Calculated properties

We ran vdW-DF-C09 on La substituting for Sr in Sr2Pd6BSi (space group R-3m) (1 in 8) (remark: doubtful: it includes the strain energy of another functional's geometry) and found that its ΔE_sub is -0.46 eV.